Within r2SCAN+rVV10, a neutral Nb vacancy (site 1 of 2) in C1 N2 Nb3 [R32, #155] (48-atom supercell, elemental reference states) is found to have a defect formation enthalpy ΔHf of 3.68 eV.
Within HSE06 hybrid DFT, La2 O12 Y2 Zr3 [R-3, #148] is found to have a lattice parameter a of 5.717 Å and a c of 27.11 Å.